Q: What does r2SCAN meta-GGA give for the point defect V_Zn^{0} in CaPd2Zn9 (space group I41/amd) (in the zinc-rich limit)?
A: The defect formation enthalpy ΔHf is 1.01 eV.

Task: estimate the r²SCAN+U result for the point defect v_V^{0} in AlVO3 (space group R-3) (in the vanadium-rich limit).
Answer: defect formation enthalpy ΔHf 4.19 eV